Ba₃Zr₂SnO₉ (space group P-3m1, trigonal) by LAK (remark: doubtful: it includes the strain energy of another functional's geometry) -> formation energy -3.3 eV per atom
In₄Ga₂P₃Sb₃ (space group C2, monoclinic) by WC (remark: doubtful: it includes the strain energy of another functional's geometry) -> formation energy -0.1 eV per atom
In₂PAs (space group I-42d, tetragonal) by GGA-PBE -> formation energy -0.2 eV per atom
GeSiN₂S (space group Cm, monoclinic) by PBEsol+D3 (remark: doubtful: it includes the strain energy of another functional's geometry) -> formation energy -0.7 eV per atom
caesium triiodide (space group Pnma, orthorhombic) by r²SCAN -> formation energy -1.1 eV per atom [lab value: formation enthalpy = -361 kJ/mol (orthorhombic)]
HfTi₃O₈ (space group C222, orthorhombic) by MACE-MPA-0 (machine-learned potential) -> formation energy -3.3 eV per atom
TaMoTe₃Se, 2D slab by GGA-PBEsol -> formation energy -0.4 eV per atom
Nd2Zr2O7 (space group Fd-3m) by GGA-PBEsol -> formation energy -3.5 eV per atom [lab value: formation enthalpy = -967.24 kcal/mol, or -3.8131 eV/atom (298 K)]
YPaO₄ (space group I4₁/amd, tetragonal) by SCAN (remark: doubtful: it includes the strain energy of another functional's geometry) -> formation energy -4.1 eV per atom
Fe4Pt5Ni7 (space group Cmm2) by PET-OMat-S (machine-learned potential) -> formation energy -0.2 eV per atom
Ba₂HfZrO₆ (space group P4/mmm, tetragonal) by GGA-PBEsol -> formation energy -3.4 eV per atom
In₈Te₃Se₃S₂ (space group P3m1, trigonal) by PBE+D3 (remark: doubtful: it includes the strain energy of another functional's geometry) -> formation energy -0.4 eV per atom
cotunnite-type strontium dihydride (space group Pnma, orthorhombic) by RPBE (remark: doubtful: it includes the strain energy of another functional's geometry) -> formation energy -0.5 eV per atom [lab value: formation enthalpy = -177.5 kJ/mol (slightly distorted hcp, 298 K)]
Ca₄SnPbO₈ (space group P2/m, monoclinic) by GGA-PBE -> formation energy -2.3 eV per atom
TiIrO₄ (space group Cmmm, orthorhombic) by SevenNet-l3i5 (machine-learned potential) -> formation energy -1.9 eV per atom
rhombohedral GaLaO₃ by MACE-MPA-0 (machine-learned potential) -> formation energy -2.8 eV per atom